We ran r2SCAN meta-GGA on a Zn atom (bonded to 4 O; 3.54 Å from the defect) at interstitial H (charge +1; as a hydroxyl; nearest metals Ga at 2.4 Å, In at 2.7 Å, Ga at 3.3 Å, Zn at 3.5 Å and Ga at 3.7 Å) in amorphous InGaZnO4 of low density (4.75 g/cm³) (remark: not checked against measurements; a learned potential made the glass; without the cell's charged background, about 0.2 eV higher per unit of positive charge; with the core hole its sign may differ) and found that its initial-state Zn 1s binding-energy shift (relative to its element's mean in the defect-free film) is 0.01 eV and its initial-state Zn 1s binding-energy shift (relative to the same atom without the defect) is -0.05 eV.

When a Zn atom (bonded to 3 O and 1 H; to 4 O without the defect; 1.76 Å from the defect) at interstitial H (charge -1; as H on metal; nearest metals Zn at 1.7 Å, Zn at 1.8 Å, In at 2.7 Å, Zn at 2.7 Å and Zn at 2.9 Å) in a-In-Zn-O (cation ratio In:Zn = 1:3) is calculated with r2SCAN meta-GGA (remark: not checked against measurements; a learned potential made the glass; usually not the lowest form at this charge; without the cell's charged background, about 0.2 eV higher per unit of positive charge; with the core hole its sign may differ), the initial-state Zn 1s binding-energy shift (relative to its element's mean in the defect-free film) is 0.70 eV and the initial-state Zn 1s binding-energy shift (relative to the same atom without the defect) is 0.39 eV.

When a Zn atom (bonded to 4 O; 3.40 Å from the defect) at an O vacancy (charge +2; the missing O was bonded to 3 Ga; nearest metals Ga at 1.9 Å, Ga at 1.9 Å, Ga at 2.4 Å, Zn at 2.7 Å and Zn at 3.1 Å) in a-In–Ga–Zn–O with cation ratio In:Ga:Zn = 1:3:2 is calculated with r2SCAN meta-GGA (remark: not checked against measurements; a learned potential made the glass; without the cell's charged background, about 0.2 eV higher per unit of positive charge; with the core hole its sign may differ), the initial-state Zn 1s binding-energy shift (relative to its element's mean in the defect-free film) is -0.24 eV and the initial-state Zn 1s binding-energy shift (relative to the same atom without the defect) is 0.12 eV.

When a Zn atom (bonded to 4 O; 2.40 Å from the defect) at interstitial H (charge +1; as a hydroxyl; nearest metals Zn at 2.4 Å, Ga at 2.5 Å, In at 2.6 Å, In at 2.7 Å and In at 2.7 Å) in a-In–Ga–Zn–O with cation ratio In:Ga:Zn = 2:1:1 is calculated with r2SCAN meta-GGA (remark: not checked against measurements; a learned potential made the glass; without the cell's charged background, about 0.2 eV higher per unit of positive charge; with the core hole its sign may differ), the initial-state Zn 1s binding-energy shift (relative to its element's mean in the defect-free film) is 0.01 eV and the initial-state Zn 1s binding-energy shift (relative to the same atom without the defect) is -0.09 eV.

We ran r2SCAN meta-GGA on a Zn atom (bonded to 5 O; 2.45 Å from the defect) at interstitial H (charge -1; as H on metal; nearest metals In at 1.7 Å, Zn at 2.4 Å, Zn at 2.4 Å, Zn at 2.5 Å and In at 2.8 Å) in a-In–Ga–Zn–O with cation ratio In:Ga:Zn = 3:1:2 (remark: not checked against measurements; a learned potential made the glass; usually not the lowest form at this charge; without the cell's charged background, about 0.2 eV higher per unit of positive charge; with the core hole its sign may differ) and found that its initial-state Zn 1s binding-energy shift (relative to its element's mean in the defect-free film) is -0.48 eV and its initial-state Zn 1s binding-energy shift (relative to the same atom without the defect) is -0.06 eV.

We ran r2SCAN meta-GGA on a Zn atom (bonded to 4 O; 3.20 Å from the defect) at an O vacancy (charge +2; the missing O was bonded to 2 In, 1 Ga and 1 Zn; nearest metals In at 1.9 Å, Zn at 2.0 Å, Ga at 2.4 Å, In at 2.6 Å and Zn at 3.2 Å) in a-In–Ga–Zn–O with cation ratio In:Ga:Zn = 1:1:4 (remark: not checked against measurements; a learned potential made the glass; without the cell's charged background, about 0.2 eV higher per unit of positive charge; with the core hole its sign may differ) and found that its initial-state Zn 1s binding-energy shift (relative to its element's mean in the defect-free film) is 0.23 eV and its initial-state Zn 1s binding-energy shift (relative to the same atom without the defect) is -0.19 eV.

We ran r2SCAN meta-GGA on a Zn atom (bonded to 4 O; 2.30 Å from the defect) at interstitial H (charge -1; as a hydroxyl; nearest metals Zn at 2.3 Å, Zn at 2.3 Å, Ga at 2.5 Å, Ga at 2.8 Å and In at 3.0 Å) in a-In–Ga–Zn–O with cation ratio In:Ga:Zn = 1:1:2 (remark: not checked against measurements; a learned potential made the glass; metals trap two of the electrons, and in HSE06 such forms are almost never as stable as charge +1; without the cell's charged background, about 0.2 eV higher per unit of positive charge; with the core hole its sign may differ) and found that its initial-state Zn 1s binding-energy shift (relative to its element's mean in the defect-free film) is -0.32 eV and its initial-state Zn 1s binding-energy shift (relative to the same atom without the defect) is -0.01 eV.

When a Zn atom (bonded to 4 O; 3.96 Å from the defect) at interstitial H (charge -1; as H on metal; nearest metals Ga at 1.6 Å, Ga at 2.4 Å, Zn at 2.4 Å, Zn at 2.9 Å and In at 3.2 Å) in amorphous In-Ga-Zn oxide (In:Ga:Zn = 5:1:6) is calculated with r2SCAN meta-GGA (remark: not checked against measurements; a learned potential made the glass; usually not the lowest form at this charge; without the cell's charged background, about 0.2 eV higher per unit of positive charge; with the core hole its sign may differ), the initial-state Zn 1s binding-energy shift (relative to its element's mean in the defect-free film) is -0.41 eV and the initial-state Zn 1s binding-energy shift (relative to the same atom without the defect) is 0.11 eV.